Calculated properties

r2SCAN meta-GGA gives an O atom (bonded to 3 In and 1 Ga; 3.51 Å from the defect) at an O vacancy holding two H (charge +2; as one H on metal and a hydroxyl; the missing O was bonded to 3 Ga; nearest metals Ga at 1.9 Å, Ga at 2.0 Å, Ga at 2.4 Å, In at 3.3 Å and Ga at 3.3 Å) in amorphous In-Ga oxide (In:Ga = 1:1) (remark: such values missed their lab check; a learned potential made the glass; the sign means little, as η is near 1) an oxygen-17 quadrupolar coupling C_Q of 1.40 MHz and an EFG tensor asymmetry of 0.95.

PBE0-D3(BJ)/SMD//B3LYP-D4 predicts that F⁻-induced Ti–O bond scission in the TiO₂ model cluster Ti(OH)₃-OTi(OH)₃ in water (no additional explicit waters, 1 M etchant, path with the incoming group binding the metal first) (remark: this method missed its lab check; includes the metal's uptake of water; the metal may hold too few waters; with so few waters the separated reactants lie too high, so the etchant seems too reactive; forms with a further bridge, which can be much lower, were left out) has a ΔG_RC relative to isolated reactants (T = 25 °C) of -76.1 kJ/mol, a Gibbs free energy of the first transition state (Ti-F bond formation) relative to the separated reactants at 25 °C of -54.0 kJ/mol, a G(intermediate) − G(separated reactants) at 25 °C (bond intact, new non-aqua ligand on the metal) of -93.6 kJ/mol, a ΔG‡(TS2) with respect to the separated reactants for Ti–O bond scission at 25 °C of -41.9 kJ/mol and a G_rel of the product complex (25 °C, reference: infinitely separated reactants) of -65.7 kJ/mol.

r2SCAN on r2SCAN+rVV10 geometries gives a Ti atom (bonded to 4 Cl, and to 2 N of the surface) of intact adsorbed TiCl4 on pristine GaN(101̄0) (adsorbed at a surface density of 1.01 × 10¹⁴ per cm²) (remark: partly dissociated, with a bond stretched by over 18%; less sure, as electrons probably drifted into a level that the hole pulls down) a final-state partial charge on Ti from Bader analysis, including the charge of the core hole of 1.68 e and a Bader electrons gained by the adsorbate upon core-hole creation (overestimates the charge transfer) of 0.89.

G0W0@ωB97X-D3(BJ)//ωB97X-D3(BJ) predicts that gaseous Hf(OMe)3 (name: trimethoxohafnium) (remark: not checked against measurements) has a binding energy of occupied level 1 counted down from the HOMO, degenerate levels counted once of 6.2 eV, a binding energy of occupied level 2 counted down from the HOMO, degenerate levels counted once of 10.3 eV, a binding energy of occupied level 3 counted down from the HOMO, degenerate levels counted once of 10.8 eV, a binding energy of occupied level 4 counted down from the HOMO, degenerate levels counted once of 15.0 eV, a binding energy of occupied level 5 counted down from the HOMO, degenerate levels counted once of 15.3 eV and a binding energy of occupied level 6 counted down from the HOMO, degenerate levels counted once of 15.4 eV.

r2SCAN+rVV10//rev-vdW-DF2 gives the SiH₄* → SiH₃* + H* step on Si-terminated t-WSi₂(112) at a N(CH₃)₂ precoverage of 4.0 nm⁻² (cell cross-section 1.24 nm^2) (remark: not checked against measurements) a reaction energy with each species adsorbed separately of -0.76 eV.

transition-state theory on HSE06-D3(BJ)//r2SCAN+rVV10 gives the reaction N-H* + Ni(iPr-amd)2 → N-Ni(iPr-amd)* + HiPr-amd (first ligand exchange; iPr-amd = N,N'-diisopropylacetamidinato) on β-Si₃N₄(0001) substrate with reactive-site densities of 6.0 NH₂/nm² and 6.0 NH/nm² (periodic surface cell, 1.50 nm²) (remark: r2SCAN+rVV10 missed its lab check on barriers; a higher saddle may lie on the way; a spin crossing wasn't calculated; the products lie above the transition state) a lg(k/s⁻¹), adsorbed state → TS, at 100 °C of 7.6, a lg(k/s⁻¹), adsorbed state → TS, at 200 °C of 8.7, a lg(k/s⁻¹), adsorbed state → TS, at 300 °C of 9.5 and a lg(k/s⁻¹), adsorbed state → TS, at 400 °C of 10.1.

r2SCAN-D4//ωB97X-D3(BJ) predicts that the gas-phase formation of In(CH₃)Cl₂ and CH₄ from In(CH₃)₂Cl and HCl by protonolysis (remark: the same calculation in ωB97M-V missed its lab check on activation energies) has an enthalpy of activation at 298 K (singlet pathway, from separated reactants) of 16.1 kJ/mol.

harmonic transition-state theory on rev-vdW-DF2 gives the reaction chd* → cyclo[CH2CHCHCHCHCH]* + H* on Ru(0001) precovered with 1.3 hfac per nm² (1.59 nm² cell, chd: 1,3-cyclohexadiene, hfac: hexafluoroacetylacetonate) (remark: this method missed its lab check on clean surfaces' barriers; any barrier to entering the layer is left out; may be too fast, as any rise to the separated fragments isn't counted) a log10(reaction probability per collision from the gas) at 300 °C, site blocking by the layer ignored of 0.0.

HSE06-D3//r2SCAN+rVV10 predicts that clean amorphous Al₂O₃ with adsorbed ZrCl₄ (coverage 0.90 per nm², reacted: split into ZrCl3 (on Al and O) and Cl (on Al), 1 Zr-Cl bond opened) (remark: not checked against measurements; one small patch, and a learned potential made the glass; other products may be lower) has an energy of reactive adsorption from the gas phase, negative for exothermic adsorption of -3.43 eV.

rev-vdW-DF2//r2SCAN+rVV10 gives the reaction N(g) → N(surface) on initially bare Ag(111), after adsorbing 4.6 N per nm² (0.86 nm² cell) (remark: r2SCAN+rVV10 missed its lab check; a rebuilt layer, which a real surface needn't reach) an average reaction energy from zero to this coverage of -2.50 eV.

rev-vdW-DF2//r2SCAN+rVV10 predicts that the reaction O-H* + SiH3(NiPr2) → O-SiH3* + HNiPr2 (first ligand exchange) on AlN(101̄0) surface terminated by one OH per top-layer Al and one H per top-layer N (periodic surface cell, 0.93 nm²) (remark: r2SCAN+rVV10 missed its lab check on barriers; the saddle may be that of another motion) has an activation energy with respect to the adsorbed reactant of 0.68 eV, an E_TS − E(separated reactants) of 0.11 eV, a reverse activation energy from the adsorbed products of 1.41 eV and an overall activation energy, largest rise from any state to a later one, with desorption included of 0.68 eV.

ωB97X-D3(BJ) predicts that the gas-phase reaction Hf(CH3)2Cp2 + SiH(NH2)3 → HfH(CH3)2Cp + Si(NH2)3(cyclo[CHCHCHCHCH]) (second reactant: a molecular model of a hydride on nitride; surface modeled: silicon nitride) has a reaction entropy ΔS_r (298 K, 1 bar) of 52.0 J/(mol K) and a ΣZPE(products) − ΣZPE(reactants) of -16.6 kJ/mol.